DFT results

SevenNet-l3i5 (machine-learned potential) predicts that AsAu₂Li₂Sb₃Sn₂ in No. 42 (remark: without LO-TO splitting) has a maximum zone-center phonon frequency (no LO-TO splitting) of 241 cm⁻¹.